Calculated properties

compound & symmetry & case & method & surface energy [J/m²] \\
\hline
Ac1 Se2 Tl1(11-20) surface & R-3m & 6.8 Å slab & DFT-HSE06 & 0.64 \\
ordered Mg$_{0.5}$Hg$_{0.5}$Se(110) surface & I-42d & 4.2 Å slab & DFT-PBEsol & 0.29 \\